Simulation summary

At the r2SCAN meta-GGA level, Ti substituting for Ru at the RuAl(110)/Si-terminated 3C-SiC(111) coincidence interface (optimal segregation site, A = 1.64 nm² per solute, coincidence lattice of 13:20 surface meshes, azimuthal rotation 16.1°, SiC strained by 0.8% and -1.3%) (remark: an idealized interface, with no sites tried inside the SiC; the host has moments that may be an artifact) shows a shortest Ti-C distance from the solute of 2.44 angstrom, a shortest Ti-Ru distance from the solute of 2.62 angstrom, a shortest Ti-Si distance from the solute of 2.63 angstrom, a shortest Ti-Al distance from the solute of 2.64 angstrom, an atoms-in-molecules (AIM) charge of the Ti solute atom of 1.23 e and a local magnetic moment of the Ti solute from Hirshfeld analysis of 0.00 Bohr magnetons.